Crystal	Symmetry	Case	Method	C33 [GPa]	C44 [GPa]	Poisson's ratio ν_H in the Hill approximation	Longitudinal wave speed c_L in a polycrystal [km/s]	Transverse wave speed c_T in a polycrystalline solid [km/s]	θ_D from elastic constants [K]	measured
Al5WCo4	P4/mmm	-	DFT-PBEsol	199.6	136.7	0.307	6.334	3.343	485.7	-
MgY2SiO6	R-3	-	DFT-r2SCAN	361.2	73.60	0.291	7.602	4.129	631.5	-
Sc6Cu2ZnAg3	I4mm	-	DFT-r2SCAN	120.5	54.28	0.308	4.942	2.601	326.2	-
YTlSe2	R-3m	-	DFT-r2SCAN	73.76	27.01	0.255	3.468	1.989	213.8	-
Zr4CuIn3	P4/mmm	-	DFT-r2SCAN	152.8	62.78	0.296	4.689	2.522	305.4	-
MoCo2Ni	P4/mmm	-	DFT-r2SCAN	404.2	159.4	0.297	6.691	3.597	531.9	-
ZnGa2GeO6	R3	lattice parameters set to ZnIn2GeO6 values	DFT-PBEsol	31.94	19.85	0.040	3.623	2.508	362.6	-
titanium monoxide (TiO)	P-62m	-	DFT-PBEsol	437.0	154.9	0.250	9.063	5.235	799.8	TiO (phase not stated): Debye temperature = 436 K (calorimetric, from heat capacity near 40 K, apparently counted per formula unit rather than per atom)